| Formula | Space group | Theory | Remark | B/G ratio | Longitudinal speed of sound [km/s] | v_t [km/s] | Average sound speed v_avg [km/s] | Θ_D [K] | Lower limit of lattice thermal conductivity [W/(m·K)] | experiment |
|---|---|---|---|---|---|---|---|---|---|---|
| barium gallate | P6_3, no. 173 | r2SCAN | - | 2.22 | 4.99 | 2.65 | 2.96 | 352 | 0.91 | - |
| Pu2Zn17 | R-3m | r2SCAN | metallic, and in good metals electrons carry most of the heat | 1.53 | 4.37 | 2.59 | 2.87 | 341 | 0.85 | - |
| CaPdAsO6 | P312, no. 149 | r2SCAN | metallic, and in good metals electrons carry most of the heat | 2.28 | 6.27 | 3.30 | 3.69 | 478 | 1.4 | - |
| La2Bi2Ti3O12 | Fmm2 | r2SCAN | - | 1.48 | 5.19 | 3.10 | 3.43 | 436 | 1.2 | - |
| MgBeSn2As4 | I-4 | r²SCAN+rVV10 | - | 1.88 | 4.68 | 2.61 | 2.91 | 298 | 0.65 | - |
| C11H11Br2N2Sb | P2_1/m, no. 11 | r²SCAN+rVV10 | - | 2.34 | 2.88 | 1.50 | 1.68 | 220 | 0.63 | - |
| Sc3TaAl8 | R3m, no. 160 | r2SCAN | metallic, and in good metals electrons carry most of the heat | 1.18 | 7.41 | 4.68 | 5.15 | 593 | 1.4 | - |
| Sc3Ni2Al4 | P-6, no. 174 | r2SCAN | metallic, and in good metals electrons carry most of the heat | 1.76 | 6.81 | 3.87 | 4.30 | 502 | 1.2 | - |
| LiBaBS3 | P2_1/c, no. 14 | r2SCAN | - | 2.01 | 4.41 | 2.41 | 2.69 | 287 | 0.66 | - |
| CaPt | P6_3/mmc, no. 194 | r2SCAN | metallic, and in good metals electrons carry most of the heat | 2.35 | 3.73 | 1.95 | 2.18 | 224 | 0.51 | - |
| Ru2ZnAl3 | P4/mmm, no. 123 | r2SCAN | metallic, and in good metals electrons carry most of the heat | 1.71 | 6.58 | 3.77 | 4.19 | 522 | 1.4 | - |
| VAu8 | I4/mmm, no. 139 | r2SCAN | metallic, and in good metals electrons carry most of the heat | 8.00 | 3.14 | 1.03 | 1.17 | 134 | 0.43 | - |
| MgZnGeO4 | Imma, no. 74 | r2SCAN | - | 2.03 | 7.63 | 4.16 | 4.64 | 638 | 1.9 | - |
| Zn4TeSe2S | I-42m, no. 121 | r2SCAN | - | 2.11 | 4.47 | 2.41 | 2.69 | 281 | 0.63 | - |
| K2CoS2 | Ibam, no. 72 | r²SCAN+rVV10 | - | 2.47 | 4.27 | 2.19 | 2.45 | 250 | 0.56 | - |
| ScMgPdZn | F-43m | r2SCAN | metallic, and in good metals electrons carry most of the heat | 2.33 | 4.98 | 2.60 | 2.91 | 336 | 0.85 | - |
| NbPd5Pt6 | Immm, no. 71 | r2SCAN | metallic, and in good metals electrons carry most of the heat | 3.13 | 4.50 | 2.13 | 2.40 | 288 | 0.79 | - |
| Mn2FeAuN | P4/mmm, no. 123 | r2SCAN | metallic, and in good metals electrons carry most of the heat | 2.21 | 5.15 | 2.73 | 3.06 | 392 | 1.1 | - |
| Ba2GeTe4 | Ama2 | r²SCAN+rVV10 | - | 1.97 | 2.72 | 1.50 | 1.67 | 147 | 0.28 | - |
| Y3Au2Si3 | Cmcm, no. 63 | r2SCAN | metallic, and in good metals electrons carry most of the heat | 1.75 | 4.88 | 2.78 | 3.09 | 338 | 0.78 | - |
| LaMg2SnN | P4/mmm, no. 123 | r2SCAN | metallic, and in good metals electrons carry most of the heat | 1.42 | 5.41 | 3.26 | 3.61 | 391 | 0.88 | - |
| Pd3Ge | Pm-3m, no. 221 | r2SCAN | metallic, and in good metals electrons carry most of the heat | 3.22 | 4.78 | 2.24 | 2.52 | 306 | 0.86 | - |
| LaFe3Al2 | P6/mmm | r2SCAN | metallic, and in good metals electrons carry most of the heat | 1.60 | 5.40 | 3.16 | 3.50 | 407 | 0.99 | - |
| TiTa5Nb4 | C2/m, no. 12 | r2SCAN | metallic, and in good metals electrons carry most of the heat | 3.83 | 4.47 | 1.97 | 2.22 | 252 | 0.68 | - |
| LaCu3Se3 | R-3, no. 148 | r2SCAN | - | 3.51 | 3.74 | 1.70 | 1.91 | 206 | 0.52 | - |
| alumina | Pbcn, no. 60 | r2SCAN | - | 1.56 | 10.8 | 6.35 | 7.04 | 1035 | 3.2 | Al2O3 (corundum, R-3c): longitudinal speed of sound 10.83 km/s; Al2O3 (phase not stated): Debye temperature 1032 K (298 K); Al2O3 (α-corundum structure, R-3c): transverse speed of sound 6.37 km/s (polycrystal, bulk density 3.972 g/cm3) |
| C3H11N6O3PS2 | P-1, no. 2 | r²SCAN+rVV10 | - | 2.16 | 4.10 | 2.19 | 2.45 | 337 | 1.0 | - |
| Zr3NbAl2 | P-3m1, no. 164 | r2SCAN | metallic, and in good metals electrons carry most of the heat | 1.93 | 5.81 | 3.22 | 3.59 | 395 | 0.94 | - |
| Y3O4Br | Cmcm | r2SCAN | - | 2.83 | 5.79 | 2.84 | 3.19 | 367 | 0.95 | - |
| MnPS | P2_1/c, no. 14 | r2SCAN | - | 1.33 | 7.11 | 4.36 | 4.81 | 582 | 1.5 | - |
| MnZnSb | P21/m | r2SCAN | metallic, and in good metals electrons carry most of the heat | 1.56 | 3.89 | 2.29 | 2.54 | 283 | 0.66 | - |
| Ru-1212 (Sr2EuCu2RuO8) | P4/mmm, no. 123 | r2SCAN | - | 2.02 | 6.08 | 3.32 | 3.71 | 479 | 1.3 | - |